Computed values

Task: estimate the DFT-HSE06 result for a C–C defect pair ($\mathrm{C_{Al}}$–$\mathrm{C_{Al}}$) in corundum (Al$_2$O$_3$) (charge +3, spin 1/2, about C1 symmetry, nucleus: Al with 6 O at 1.81 to 2.19 Å, 1.9 Å from the atom with the most spin) (remark: the isotropic part lacks core polarization).
Answer: aluminum-27 A-tensor principal value closest to zero -15.6 MHz, intermediate-magnitude principal component of A(²⁷Al) -18.9 MHz and principal ²⁷Al hyperfine coupling of largest magnitude -19.1 MHz

Task: estimate the DFT-HSE06 result for Al-site Ni ($\mathrm{Ni_{Al}}$) in wurtzite AlN (charge -2, spin 1/2, about Cs symmetry, nucleus: Al with 4 N at 1.82 to 1.91 Å, 3.17 Å from the atom with the most spin) (remark: the isotropic part lacks core polarization).
Answer: aluminum-27 A-tensor principal value closest to zero 1.29 MHz, intermediate-magnitude principal component of A(²⁷Al) 1.75 MHz and principal ²⁷Al hyperfine coupling of largest magnitude 3.31 MHz